Calculated properties

Calculations on molybdenum tetraboride in Immm with DFT-PBEsol yield a D(E) averaged from about 0.4 eV below to about 0.4 eV above E$_{F}$ of 0.101 states/eV per atom.

With LAK, we obtain for Hf$_{2}$PtGa in Pmmm a D(E) averaged from about 0.4 eV below to about 0.4 eV above E$_{F}$ of 0.721 states/eV per atom.

With LAK, we obtain for Hf3Zr3C2N2 in R32 (1 + 1 superlattice) a D(E) averaged from about 0.4 eV below to about 0.4 eV above E$_{F}$ of 0.535 states/eV per atom.

Calculations on lanthanum digermanide in P6/mmm with DFT (LDA) yield a D(E) averaged from about 0.4 eV below to about 0.4 eV above E$_{F}$ of 0.612 states/eV per atom.

Calculations on VSiC2 in P63mc with revPBE yield a D(E) averaged from about 0.4 eV below to about 0.4 eV above E$_{F}$ of 0.538 states/eV per atom.

Calculations on vanadium(IV) selenide in P-3m1 with r²SCAN+rVV10 (remark: not the ground state) yield a D(E) averaged from about 0.4 eV below to about 0.4 eV above E$_{F}$ of 0.491 states/eV per atom, a spin polarisation near the Fermi level of 52.96 % and a highest spin moment of any atom of 1.187 μ_B.

Measurements on Ta (Im-3m) find a plasma energy of 6.2 eV. Calculations on Ta in Im-3m with SCAN yield a D(E) averaged from about 0.4 eV below to about 0.4 eV above E$_{F}$ of 1.243 states/eV per atom, a free-carrier plasma energy averaged over all directions of 9.390 eV and a mean ρ$_{0}$ × λ over crystal directions of 4.050 10⁻¹⁶ Ω m².

With DFT-PBE, we obtain for Ti2NiCu in P4/nmm a D(E) averaged from about 0.4 eV below to about 0.4 eV above E$_{F}$ of 0.845 states/eV per atom.